diffusion of Cl along the Σ9 (221)[11̄0] symmetric tilt grain boundary of fcc Cu by RPBE (remark: the same calculation in r2SCAN missed its lab check) => activation enthalpy of diffusion in the [11̄0] direction, including any defect formation enthalpy 0.57 eV, activation enthalpy of diffusion in the [114̄] direction, including any defect formation enthalpy 0.64 eV
magnesium diffusion along the coincidence-site-lattice interface between rhodium (111) and nitrogen-terminated TiN(111), coincidence-site match of 16:13 surface cells, θ = 13.9°, TiN strain -0.4%, -0.4% by GGA-PBEsol (remark: the same calculation in r2SCAN missed its lab check; an idealized interface) => activation enthalpy of diffusion in the [1̄01] direction, including any defect formation enthalpy 2.82 eV, activation enthalpy of diffusion in the [12̄1] direction, including any defect formation enthalpy 2.82 eV, activation energy difference relative to bulk diffusion, along the easiest direction -1.10 eV, Qgb − Qv + E_seg (minimum over directions, E_seg < 0 for segregation) -2.28 eV
Si diffusion along the coincidence interface of Cu(111) with Si-terminated 3C-SiC(111), coincidence-site match of 13:9 surface cells, θ = 13.9°, SiC strain -1.4%, -1.4% by GGA-PBEsol (remark: the same calculation in r2SCAN missed its lab check; an idealized interface) => activation enthalpy of diffusion in the [1̄01] direction, including any defect formation enthalpy 2.08 eV, activation enthalpy of diffusion in the [12̄1] direction, including any defect formation enthalpy 2.08 eV
GB diffusion of Zr in the Σ5 (210)[001] symmetric tilt GB of fcc Al by r2SCAN meta-GGA (remark: this method missed its lab check) => activation enthalpy of diffusion in the [001] direction, including any defect formation enthalpy 1.57 eV, activation enthalpy of diffusion in the [12̄0] direction, including any defect formation enthalpy 1.80 eV
Sn diffusion in bulk hcp Ru by GGA-PBEsol (remark: the same calculation in r2SCAN missed its lab check) => activation energy for diffusion (including any defect formation energy) 5.06 eV
H diffusion along the coincidence interface of Rh(111) with two sheets of graphene, matched at 13:16 surface cells, rotated by 13.9°, graphene strained by -1.6% and -1.6% by r2SCAN+rVV10 (remark: the same calculation in r2SCAN missed its lab check; an idealized interface) => activation enthalpy of diffusion in the [1̄01] direction, including any defect formation enthalpy 0.20 eV, activation enthalpy of diffusion in the [12̄1] direction, including any defect formation enthalpy 0.20 eV, activation energy difference relative to bulk diffusion, along the easiest direction -0.21 eV, Qgb − Qv + E_seg (minimum over directions, E_seg < 0 for segregation) -0.99 eV
Pd diffusion in bulk fcc Ir by GGA-PBEsol (remark: the same calculation in r2SCAN missed its lab check) => activation energy for diffusion (including any defect formation energy) 4.54 eV
Si self-diffusion along the Σ5 (210)[001] symmetric tilt grain boundary in diamond-cubic Si, charge state q = 0 by HSE06 hybrid DFT (remark: not checked against measurements) => activation enthalpy of diffusion in the [001] direction, including any defect formation enthalpy 3.62 eV, activation enthalpy of diffusion in the [12̄0] direction, including any defect formation enthalpy 3.63 eV
Al transport along the coincidence interface of Mo(110) with TiN(111), Ti-terminated, coincidence-site match of 14:13 surface cells, θ = 0.8°, TiN strain 0.2%, -2.7% by GGA-PBEsol (remark: the same calculation in r2SCAN missed its lab check; an idealized interface) => activation enthalpy of diffusion in the [1̄11] direction, including any defect formation enthalpy 4.00 eV, activation enthalpy of diffusion in the [11̄2] direction, including any defect formation enthalpy 4.00 eV
Ti diffusion along the Σ13 (431)[-111] symmetric tilt grain boundary in bcc Mo by r2SCAN meta-GGA (remark: this method missed its lab check) => activation enthalpy of diffusion in the [1̄11] direction, including any defect formation enthalpy 3.14 eV, activation enthalpy of diffusion in the [25̄7] direction, including any defect formation enthalpy 3.20 eV, activation energy difference relative to bulk diffusion, along the easiest direction -1.42 eV, Qgb − Qv + E_seg (minimum over directions, E_seg < 0 for segregation) -1.46 eV
Si diffusion along the coincidence interface of Cu(111) with bcc Ta(110), matched at 14:10 surface cells, rotated by 10.2°, Ta strained by 3.1% and -2.7% by r2SCAN meta-GGA (remark: this method missed its lab check; an idealized interface; may depend on the cell's width) => activation enthalpy of diffusion in the [1̄01] direction, including any defect formation enthalpy 1.49 eV, activation enthalpy of diffusion in the [12̄1] direction, including any defect formation enthalpy 1.49 eV, activation energy difference relative to bulk diffusion, along the easiest direction -0.32 eV, Qgb − Qv + E_seg (minimum over directions, E_seg < 0 for segregation) -0.73 eV
Nb diffusion in fcc Rh (bulk) by GGA-PBEsol (remark: the same calculation in r2SCAN missed its lab check) => activation energy for diffusion (including any defect formation energy) 4.03 eV
Cu diffusion along the coincidence interface of Ru(0001) with Al-terminated α-Al2O3(0001), coincidence-site match of 3:1 surface cells, θ = 30°, Al₂O₃ strain -1.6%, -1.6% by RPBE (remark: the same calculation in r2SCAN missed its lab check; an idealized interface; the cell's two interfaces act on each other across the thin layer) => activation enthalpy of diffusion in the [21̄1̄0] direction, including any defect formation enthalpy 3.11 eV, activation enthalpy of diffusion in the [011̄0] direction, including any defect formation enthalpy 3.11 eV
H diffusion along the coincidence interface of Cu(111) with Ta-terminated trigonal Ta2N(0001), coincidence-site match of 13:9 surface cells, θ = 13.9°, Ta₂N strain -1.2%, -1.2% by RPBE (remark: the same calculation in r2SCAN missed its lab check; an idealized interface) => activation enthalpy of diffusion in the [1̄01] direction, including any defect formation enthalpy 0.49 eV, activation enthalpy of diffusion in the [12̄1] direction, including any defect formation enthalpy 0.49 eV, activation energy difference relative to bulk diffusion, along the easiest direction 0.18 eV, Qgb − Qv + E_seg (minimum over directions, E_seg < 0 for segregation) -0.37 eV
Zn diffusion along the Rh(111)/O-terminated α-quartz SiO₂(0001) coincidence interface, coincidence-site match of 13:4 surface cells, θ = 13.9°, SiO₂ strain -1.5%, -1.5% by r2SCAN meta-GGA (remark: this method missed its lab check; an idealized interface) => activation enthalpy of diffusion in the [1̄01] direction, including any defect formation enthalpy 1.50 eV, activation enthalpy of diffusion in the [12̄1] direction, including any defect formation enthalpy 1.50 eV, activation energy difference relative to bulk diffusion, along the easiest direction -1.98 eV, Qgb − Qv + E_seg (minimum over directions, E_seg < 0 for segregation) -2.81 eV